DFT results

When intermetallic Ti2Co3Ni2Al3 in P4mm, #99 (+3% uniaxial strain along [100]) is calculated with PBEsol+DMFT, the largest paramagnetic-state d-shell local moment at long times is 0.379 μ_B, the largest instantaneous d-shell moment m_inst is 1.626 μ_B and the quasiparticle mass enhancement factor m*/m_b is 1.415.
When lanthanum cobalt nickel arsenide (LaCoNiAs2) in P4/nmm, #129 is calculated with PBEsol+DMFT, the largest paramagnetic-state d-shell local moment at long times is 0.142 μ_B, the largest instantaneous d-shell moment m_inst is 1.385 μ_B and the quasiparticle mass enhancement factor m*/m_b is 1.305.
We ran PBEsol+DMFT on intermetallic Ru2Pt4CoCu in C222, #21 and found that its largest paramagnetic-state d-shell local moment at long times is 0.888 μ_B, its largest instantaneous d-shell moment m_inst is 1.674 μ_B and its quasiparticle mass enhancement factor m*/m_b is 1.588.
When intermetallic Hf4Fe3Co in P4/mmm, #123 is calculated with PBEsol+DMFT, the largest paramagnetic-state d-shell local moment at long times is 0.353 μ_B, the largest instantaneous d-shell moment m_inst is 1.656 μ_B and the quasiparticle mass enhancement factor m*/m_b is 1.485.